Calculated properties

[r²SCAN] tetragonal TaMo2(101) surface (I4/mmm): workfunction = 3.83 eV